Within r²SCAN + SOC, VPt₉Ga₂ in P4/mmm, tetragonal is found to have a V orbital moment for magnetization along the c axis of 0.060 μB and an orbital moment μ_L of V for spins parallel to the a axis of 0.052 μB.
Within r2SCAN, SrCuInS₃ in Cmcm, orthorhombic is found to have an enthalpy of formation of -1.17 eV/atom.
Within r2SCAN, Zr₄BTe₄ in C2/m, monoclinic is found to have an enthalpy of formation of -1.05 eV/atom.
TiPt₂Zn₂ in C2/m, monoclinic was studied in r2SCAN, where its absorption cross section per unit volume of a small sphere in water from 400 to 700 nm equals 12 μm²/μm³ and its absorption cross section per unit volume of a small sphere in water from 700 to 1350 nm equals 4.0 μm²/μm³.
Within r2SCAN, La₃Ni₂Sn₇ in Cmmm, orthorhombic is found to have a N(E_F) including spin-orbit coupling of 0.37 per eV per atom.
Sc₃AuAl₂ in P4/mmm, tetragonal was studied in r2SCAN, where its real part of the relative permittivity at 633 nm equals -2.3 and its imaginary part of the relative permittivity at 633 nm equals 21.
Y₃InP in Pnma, orthorhombic was studied in r²SCAN+rVV10, where its elastic constant C44 equals 44.6 GPa, its elastic constant C55 equals 41.2 GPa and its elastic constant C66 equals 56.3 GPa.
Within r²SCAN+U, Ba₃U₂VO₉ in P-3m1, trigonal is found to have a V 3d orbital occupancy per atom of 3.4, a V 3d-band center vs. VBM (occupied states) of -1.22 eV, an O 2p orbital occupancy per atom of 4.8 and an O 2p-band center vs. VBM (occupied states) of -4.65 eV.